First-principles data

DFT-PBE predicts that BeAlGeN3 (#9) has a formation energy of -0.82 eV/atom.
DFT-r2SCAN predicts that HgPt2I6 (#1) has a formation energy of -0.23 eV/atom.